First-principles data

Crystal & Case & Method & Remark & ²⁹Si Fermi contact term [MHz] & Anisotropic HF interaction constant b for ²⁹Si (defined by A∥ = a + 2b) [MHz] \\
\hline
elemental silicon & Sn-S pair (Sn(Si)–S(Si)), charge +1, spin 1/2, about C3v symmetry, nucleus: Si with 4 Si at 2.35 to 2.37 Å, 3.76 Å from the atom with the most spin, mean of 6 alike & DD-PBE0 on HSE06 geometries & probably depends on the cell's size; the isotropic part lacks core polarization & -13.8 & -0.81 \\
3C-carborundum & Cu substitutional on Si, 3C polytype, charge +1, spin 1, about C3v symmetry, nucleus: Si with 4 C at 1.88 to 1.89 Å, 3.06 Å from the atom with the most spin, mean of 3 alike & DD-PBE0 on HSE06 geometries & the isotropic part lacks core polarization & 7.82 & 0.15 \\